Formula; Space group; Case; Functional; Work function [eV]
CoNb4S8; P63/mmc; (0001) surface, ending in 4 S over 4 Nb; DFT-r2SCAN; 6.2
Al5CoMn4; P4/mmm, No. 123; (105) slab, outermost layer Al5CoMn4, subsurface Al5CoMn4; DFT-r2SCAN; 4.7
AsCuO3; R-3, No. 148; (2-1-19) slab, outermost layer O, subsurface Cu2As2O4; DFT-r2SCAN; 5.6
Al5Ba2InSr3; P-6m2, No. 187; (0001) slab, outermost layer half a plane of Ba, subsurface SrIn; DFT-r2SCAN; 2.2
Y3Ag4Sn4; Immm; (121) surface, ending in Ag over Sn; DFT-r2SCAN; 4.2
InNTi2 MAX phase; -; (10-11) slab, outermost layer In, subsurface Ti; DFT-r2SCAN; 3.8
Se4Sn3; R-3m, No. 166; (01-111) slab, outermost layer Se, subsurface Sn; r²SCAN+rVV10; 4.8
Au3Hf; Pmmn, No. 59; (010) slab, outermost layer HfAu, subsurface 2 Au; DFT-r2SCAN; 3.8
YbRh2Si2 (ytterbium rhodium silicide); I4/mmm, No. 139; (101) slab, outermost layer Rh, subsurface Si; DFT-r2SCAN; 4.8
LaAuBi2; P4/nmm; (001) surface, ending in 2 Bi over La; r²SCAN+rVV10; 5.0
L12 Pt3Sn; Pm-3m; (110) surface, ending in half a plane of Pt over PtSn; DFT-r2SCAN; 4.6
ZrIn3; I4/mmm; (101) surface, ending in In over In and Zr; DFT-r2SCAN; 4.1
AgSiSm; P-62m, No. 189; (10-10) slab, outermost layer half a plane of AgSiSm, subsurface Ag; DFT-r2SCAN; 3.5
AgLuSn; P-62m, No. 189; (0001) slab, outermost layer Lu3Sn, subsurface Ag3Sn2; DFT-r2SCAN; 3.9
NiSnTe; Pmn2_1, No. 31; (001) slab, outermost layer half a plane of Ni, subsurface Te; DFT-r2SCAN; 4.8
Sc2Si9B36C; Cm; (20-1) surface, ending in 2 Sc over Si; DFT-r2SCAN; 4.1
AgTe2Se; I4mm; (112) surface, ending in TeSe over AgTe; r²SCAN+rVV10; 4.8
ScAl3 (scandium trialuminide); P6_3/mmc, No. 194; (0001) slab, outermost layer ScAl3, subsurface ScAl3; DFT-r2SCAN; 4.3
DyGe2Rh2; I4/mmm, No. 139; (103) slab, outermost layer Rh, subsurface Ge; DFT-r2SCAN; 4.4
B2 RuZr; -; (111) slab, outermost layer Ru, subsurface Zr; DFT-r2SCAN; 4.0
Al9Co2Sr; P6/mmm, No. 191; (0001) slab, outermost layer 6 Al, subsurface SrCo2Al3; DFT-r2SCAN; 4.6
Ga4Pr9; I4/m, No. 87; (110) slab, outermost layer Ga, subsurface Pr and Pr; DFT-r2SCAN; 3.0
CuPdSc2; P4/mmm, No. 123; (001) slab, outermost layer Pd, subsurface Sc; DFT-r2SCAN; 4.3
Co2Fe2Ge; R-3m, No. 166; (01-15) slab, outermost layer Co2Fe2Ge, subsurface Co2Fe2Ge; DFT-r2SCAN; 4.7
Mn2Te4Zn; Fd-3m, No. 227; (100) slab, outermost layer half a plane of Zn, subsurface 2 Te; r²SCAN+rVV10; 5.2
HfPdGa; P-62c; (11-22) surface, ending in Pd over HfPd; DFT-r2SCAN; 4.2
Y4HfN5; I4; (101) surface, ending in half a plane of N over Y and N; DFT-r2SCAN; 2.7
Be13Ca; Fm-3c, No. 226; (111) slab, outermost layer half a plane of Be, subsurface 3 Be and Be; DFT-r2SCAN; 4.5
C15 Co2Y; -; (110) slab, outermost layer YCo, subsurface Co; DFT-r2SCAN; 3.1
Co3Fe; P4/mmm, No. 123; (001) slab, outermost layer Co, subsurface Co and Co; DFT-r2SCAN; 3.9
PdPrZn; P-62m, No. 189; (10-10) slab, outermost layer Pd, subsurface Pr; DFT-r2SCAN; 3.5
GaHfRh4Zn2; P4/mmm, No. 123; (101) slab, outermost layer Rh, subsurface Rh and HfGa; DFT-r2SCAN; 4.4